Simulation summary

At the scalar-relativistic r2SCAN level, an isolated pair of neutral F and Sr atoms (lowest electronic state found) shows a highest occupied molecular orbital (HOMO) energy at r = 1.6 Å of -2.89 eV and a highest occupied molecular orbital (HOMO) energy at r = 1.8 Å of -3.13 eV.
According to TASK, interstitial H near the interface of Si2N2O on Si(001) (4.5 Å into the amorphous Si2N2O from interface 2, bonded to 1 N at charge +1, bonded to 2 Si at charge -1) (remark: one site in one model; its depth differs with its charge; the same calculation in HSE06 missed its lab check) has an effective correlation energy U_eff at charge state 0 of -4.57 eV.
According to HSE06 on r2SCAN geometries, a Zn atom (bonded to 5 O; 3.45 Å from the defect) at an O vacancy holding one H (charge -1; as H on metal; the missing O was bonded to 2 In and 1 Ga; nearest metals Ga at 1.7 Å, In at 2.1 Å, Zn at 2.7 Å, In at 3.4 Å and Zn at 3.5 Å) in amorphous In-Ga-Zn oxide (In:Ga:Zn = 4:2:3) (remark: such values missed their lab check; a learned potential made the glass; it may ionize in a larger cell; metals trap two of the electrons, and in HSE06 such forms are almost never as stable as charge +1; includes a lasting rearrangement of the glass; the sign means little, as η is near 1) has a ⁶⁷Zn C_Q of -18.0 MHz.
According to RPBE//rev-vdW-DF2, the reaction TiBr4(g) + 7/4 N2H4(g) → TiN(s) + 3/4 N2(g) + 4 HBr(g) + NH3(g) (remark: this method missed its lab check, putting depositions too far uphill) has a ΔE$_{elec}$ of reaction of 0.21 eV, a Gibbs free energy of reaction at 200 °C and 1 bar partial pressure of each gas of -2.18 eV, a Gibbs free energy of reaction at 300 °C and 1 bar partial pressure of each gas of -2.56 eV and a Gibbs free energy of reaction at 400 °C and 1 bar partial pressure of each gas of -2.94 eV.
At the r2SCAN-D4//PBE0-D3(BJ) level, the gas-phase reaction Co(EtCp)2 + HF → Co(EtCp)F + EtCpH (remark: not checked against measurements; the saddle lies below the separated products; a ground state's spin is unsure; the products need a change of spin; the barrier from the reactants' complex may be much higher) shows a single-step enthalpy barrier at 298 K from separated reactants of 64.3 kJ mol⁻¹.
According to DD-r2SCAN + one-dimensional multiphonon theory with HSE06 coupling, the Ir$_{\mathrm{i}}$ defect in corundum (Al$_{2}$O$_{3}$) (total spin moment of 1 μB in the +2 charge state and 0 μB in the +1 charge state) (remark: other routes probably dominate; depends on where the coupling is taken; such values missed their lab check badly, and real capture can be far faster) has an electron capture cross-section σ$_{n}$ at room temperature via direct multiphonon emission, defect charge q = +2 before capture of 1.2e-22 cm².
According to r2SCAN+rVV10, a surface O atom (bonded to Ga and In, and to Ga of the adsorbate; 0.3 Å below the adsorbate-free surface's top heavy atom) beside intact adsorbed GaCl3 on bare amorphous InGaZnO$_{4}$ substrate (adsorbed at an areal density of 0.86/nm²) (remark: one small patch, and a learned potential made the glass; partly dissociated, with a bond stretched by over 18%) has a d(O–Ga) of 1.82 angstrom, a d(O–In) of 2.08 angstrom and a substrate–adsorbate bond distance d(O–Ga) of 1.91 angstrom.
At the HSE06 level, the P$_{\mathrm{i}}$ defect in Al1 N1 (remark: a lower state may be missing; the host's gap may be too narrow; this method missed its lab check) shows a transition level (3+/+) above E$_{v}$ of 2.05 eV, a transition level (3+/+) below E$_{c}$ of 3.55 eV, a donor level (+/0) above E$_{v}$ of 2.59 eV, a donor level (+/0) below E$_{c}$ of 3.01 eV, an acceptor level (0/−) above E$_{v}$ of 3.38 eV and an acceptor level (0/−) below E$_{c}$ of 2.21 eV.
At the PBEsol level, t-ZrO$_{2}$:Y (P42/nmc) with 12.5% Y on the cation sublattice and 3.12% charge-compensating V_O on the O sublattice (coherent with the (111) plane of the polar phase at 0% biaxial strain, in its own most stable orientation, one SQS supercell (Zr$_{28}$Y$_{4}$O$_{62}$)) (remark: not checked against measurements; the tetragonal cell is distorted, and is tetragonal only on average) shows a shortest pseudocubic lattice parameter of 5.133 angstrom, a pseudocubic lattice parameter b$_{pc}$, with a$_{pc}$ ≤ b$_{pc}$ ≤ c$_{pc}$ of 5.138 angstrom and a longest pseudocubic lattice parameter of 5.139 angstrom.
According to ωB97M-V//ωB97X-D3(BJ), the gas-phase protolysis NiCp2 + CH3OH → Ni(CH3O)Cp + CpH (remark: this method missed its lab check on transition metals' reaction enthalpies) has a Δ$_{r}$H(298 K) of 96.6 kJ mol⁻¹, a reaction Gibbs energy Δ$_{r}$G at 100 °C and 1 bar of 80.2 kJ mol⁻¹, a reaction Gibbs energy Δ$_{r}$G at 200 °C and 1 bar of 76.5 kJ mol⁻¹, a reaction Gibbs energy Δ$_{r}$G at 300 °C and 1 bar of 72.9 kJ mol⁻¹ and a reaction Gibbs energy Δ$_{r}$G at 400 °C and 1 bar of 69.5 kJ mol⁻¹.
At the r2SCAN+rVV10 level, the reaction Si-CH3 + H2 → Si-H + CH4 of one molecule with one Si-CH3 bond in Si$_{27}$C$_{18}$O$_{45}$H$_{54}$ supercell representing low-k OSG (SiCOH) with 2 terminal methyls per 3 Si (scission of a representative 1.83 Å bond, with 3 O and 1 C around the attacked silicon and 3 H and 1 Si around the leaving carbon, whose other bonds lie 109°, 110° and 113° from it) (remark: the glass is a bond-switching model; other bonds change too) shows a transition-state ΔZPE with respect to the free molecule and the bare glass of 0.14 eV.
According to HSE06-D3(BJ)//r2SCAN+rVV10 with a ωB97M-V cluster correction, the etch step (*Si)2SiCl2 → the surface without it + SiCl2(g) (SiCl2 leaving; once the site has reacted with 1 HCl) on Si(100) 2×1 with both atoms of every dimer bearing one H (in-plane supercell area: 1.18 nm2) (remark: r2SCAN+rVV10 missed its lab check on desorption) has a ΔE$_{rxn}$ (to separated products) of 3.55 eV and a product desorption energy of 0.55 eV.
At the ωB97M-V//ωB97X-D3(BJ) level, the gas-phase dissociation AlCl2(NMe2)⁻ → AlCl2 + NMe2⁻ (remark: not checked against measurements) shows a fragmentation energy at 0 K of 4.17 eV.
At the r2SCAN+rVV10 level, an inhibitor layer of butylphosphonic acid (bound by BuPO3H2 → PC4H10O3* + ½ H2) on clean W(110) surface (1.48 nm² periodic slab model) (remark: this method missed its lab check on layers' densities and losses) shows a reaction energy per added molecule from 4 to 4.7 per nm² of -2.67 eV.
According to ωB97X-D3(BJ), the transition state for the gas-phase silylation reaction Sn(CH$_{3}$)$_{4}$ + SiH$_{4}$ → Sn(SiH$_{3}$)(CH$_{3}$)$_{3}$ + CH$_{4}$ (singlet pathway) has a magnitude of ν$_{imag}$ of 1426 1/cm, a Sn–H distance for the extra bond between the two reactants of 2.01 angstrom, a Mayer bond order (MBO) of the additional Sn–H bond linking the reactants of 0.20 and a Hirshfeld charge of the first reactant fragment of 0.30 e.
At the optB88-vdW//rev-vdW-DF2 level, breakdown of CCHCHCCCO already adsorbed on rhodium (211) into CCHCHCC* and CO* (remark: the same calculation in rev-vdW-DF2 missed its lab check) shows an activation energy from the adsorbed reactant of 0.24 eV.